Computed values

## ZnCd3Se2S2 in Pm, #6
PBEsol results
formation energy per atom: -0.60 eV/atom

## SbAsP2 in P1, #1, 2D slab, layer number N = 1
PBE+D3(BJ) results
formation energy per atom: 0.26 eV/atom